Simulation summary

r2SCAN+rVV10 gives the reaction Ge-Se + H2O → Ge-OH + H-Se of one molecule with one Ge-Se bond in amorphous GeSe2 (at one 2.39 Å bond picked as typical, with the attacked Ge bonded to 4 Se, and the leaving Se to 2 Ge at an angle of 78° to the bond, before the molecule comes) (remark: a learned potential made the glass) an atoms-in-molecules (AIM) charge on the Ge undergoing attack of 0.98 e and a Bader charge on the leaving Se atom of -0.52 e.
r2SCAN+rVV10 predicts that the reaction Ge-O + CH3OH → Ge-OCH3 + H-O of one molecule with one Ge-O bond in GeO₂ (amorphous) (at a representative 1.76 Å Ge–O bond, attacked Ge coordinated by 4 O, leaving O by 2 Ge, Ge–O–Ge angle 116°, before adsorption of the molecule) (remark: a learned potential made the glass) has an atoms-in-molecules (AIM) charge on the Ge undergoing attack of 2.49 e and a Bader charge on the leaving O atom of -1.23 e.